Simulation summary

Compound & Symmetry & Method & Result \\
\hline
intermetallic La2RhGa2 & C2/m & r2SCAN & unscreened plasma energy of free electrons 2.88 eV; least unscreened plasma energy over polarisations 2.01 eV; lowest plasmon 12.40 eV; plasmonic quality −ε1/ε2 at 633 nm 0.31; sunlight absorbed by an opaque piece 43 %; daylight through a 10 nm film 33 % \\
CaSnF4 & P4/mmm & r2SCAN & bulk over shear modulus 2.67; longitudinal sound speed 5.33 km/s; transverse sound speed 2.67 km/s; mean sound speed 2.99 km/s; Debye temperature 362 K; minimum lattice thermal conductivity 0.98 W/(m K) \\
Ba4PtRe2O12 (barium platinum rhenium oxide) & C2/m & r2SCAN & field gradient Vzz (Re) -24.1 ×10²¹ V/m²; field gradient's asymmetry (Re) 0.00; quadrupole coupling size (Re) 1130 MHz; highest NQR line (Re) 339 MHz \\
intermetallic Cu5Zn & Cmmm & r2SCAN & states at the Fermi level per eV per atom of its element (Cu 3d) 0.094; states at the Fermi level per eV per atom of its element (Zn 3d) 0.008 \\
CdNpTiO6 (cadmium neptunium titanium oxide) & P-31c & r2SCAN & sizes of spin moments (with spin-orbit coupling, Np) 0.93 μB; net spin moment (with spin-orbit coupling) 0.93 μB per formula unit \\
C14H16CdCl4N2 & P2_1/c & r2SCAN+rVV10 & field gradient Vzz (N) 2.50 ×10²¹ V/m²; field gradient's asymmetry (N) 0.05; quadrupole coupling size (N) 1.24 MHz; highest NQR line (N) 0.942 MHz; field gradient Vzz (Cd) -4.79 ×10²¹ V/m²; field gradient's asymmetry (Cd) 0.23 \\
intermetallic Hf2Au3 & I4/mmm & r2SCAN & interband ε2 (0.5 eV) 34; interband ε2 (0.75 eV) 27; interband ε2 (1 eV) 25; interband ε2 (1.25 eV) 24; interband ε2 (1.5 eV) 24; interband ε2 (2 eV) 17 \\
intermetallic SrLaZn4 & Pmmm & r2SCAN & quadrupole coupling size (La) 44.3 MHz; highest NQR line (La) 9.44 MHz \\
ZnRh3O6 (zinc rhodium oxide) & Cmmm & r2SCAN & nearest neighbours (Rh–O) 1.90 Å; nearest neighbours (Zn–O) 2.10 Å \\
C22H24N4O4Zn & P-1 & r2SCAN+rVV10 & electron density of states mass 8.2 m_e; effective density of conduction states at 300 K 5.9e+20 per cm³; distance to the next conduction band 0.94 eV; hole mass 7.1 m_e; hole density of states mass 6.7 m_e; effective density of valence states at 300 K 4.4e+20 per cm³ \\
Y2Ni3Si2 & C2/m & r2SCAN & electrons per atom (filled shells, Y 4d) 2.2; band centre from the Fermi level (filled shells, Y 4d) -2.19 eV; electrons per atom (filled shells, Ni 3d) 8.9; band centre from the Fermi level (filled shells, Ni 3d) -2.04 eV; electrons per atom (filled shells, Si 3p) 3.1; band centre from the Fermi level (filled shells, Si 3p) -3.45 eV \\
intermetallic Rh4Pt3Zn & C2/m & r2SCAN & permittivity at 633 nm (ε1) -27; permittivity at 633 nm (ε2) 26 \\